First-principles data

ABW-type AlCsSiO<sub>4</sub> was studied in r2SCAN, where its electron density of states mass equals 0.44 m_e, its effective density of conduction states at 300 K equals 7.2e+18 per cm³, its distance to the next conduction band equals 1.18 eV, its hole mass equals 3.3 m_e, its hole density of states mass equals 5.6 m_e and its effective density of valence states at 300 K equals 3.3e+20 per cm³.
Within r2SCAN, cubic CrPSe in No. 198 is found to have an electron density of states mass of 4.2 m_e, an effective density of conduction states at 300 K of 2.2e+20 per cm³, a distance to the next conduction band of its spin of 0.00 eV, a distance to the conduction bottom of the other spin of 0.18 eV, a hole mass of 0.46 m_e and a hole density of states mass of 1.5 m_e.
Within r2SCAN+rVV10, monoclinic C<sub>35</sub>H<sub>27</sub>N<sub>3</sub>O<sub>2</sub> in No. 5 is found to have an electron density of states mass of 9.3 m_e, an effective density of conduction states at 300 K of 7.1e+20 per cm³, a distance to the next conduction band of 0.10 eV, a hole mass of 6.9 m_e, a hole density of states mass of 5.9 m_e and an effective density of valence states at 300 K of 3.6e+20 per cm³.
Within r2SCAN, orthorhombic HgNaAsO<sub>4</sub> in No. 63 is found to have an electron density of states mass of 0.39 m_e, an effective density of conduction states at 300 K of 6.1e+18 per cm³, a distance to the next conduction band of 1.77 eV, a hole mass of 1.7 m_e, a hole density of states mass of 3.7 m_e and an effective density of valence states at 300 K of 1.8e+20 per cm³.